Calculated properties

| crystal | symmetry | functional | result |
|---|---|---|---|
| MgZnHg2S4 | Cm | GGA-PBEsol | ΔHf -0.64 eV per atom |
| Be2Zn4S2TeSe3 | C2 | r2SCAN+D3(BJ) | me* 0.20 m_0 |
| In5Al3Sb8 | Cm | GGA-PBEsol | isotropic aggregate VS 2.127 km/s; Debye temperature derived from elastic moduli 221.4 K |
| L12 Mn3Ge | - | PET-OMat-S (machine-learned potential) | volume per atom 12.2 Å^3/atom |